transition-state theory on r2SCAN+rVV10 (no better than guessing on published processes) gives the initial uptake of HfI4 with no inhibitor on clean Mo(110) vs. amorphous SiO₂ with 4.1 OH/nm² (precursor partial pressure 10 Pa) (remark: this method missed its lab check on sticking probabilities; first steps on ideal surfaces, not a film's selectivity; one patch of a glass that a learned potential made; the reference surface relaxed to a lower form; the slab has a lower form; this approach missed its lab check on selectivity; uptake on Mo(110) may be too high) a log10 of the uptake rate on Mo(110) over that on SiO2 (150 °C) of 0.0, a log10 of the uptake rate on Mo(110) over that on SiO2 (250 °C) of 0.0 and a log10 of the uptake rate on Mo(110) over that on SiO2 (350 °C) of 0.0.